Calculated properties

Within HSE06@PBE, monoclinic GaInZnTe$_{4}$ (C2) ((001) in-plane biaxial strain of -3%) is found to have a computed smallest direct gap of 1.428 eV. Within vdW-DF-C09, CaCu5-type Cu$_{5}$La is found to have a formation energy of -0.1 eV per atom. When it is measured, the formation enthalpy is -75.7 kJ/mol (298 K). Within LDA, Mo4SSe3Te4 (P3m1) (+0.8% biaxial strain in the (0001) plane) is found to have a computed band gap of 0.0 eV. cubic WO$_{3}$ (-3% axial strain in the [110] direction) was studied in PET-OMAD-S (machine-learned potential), where its energy relative to the unstrained cell equals 8.343 meV/atom and its uniaxial stress, positive in tension equals -6.347 GPa.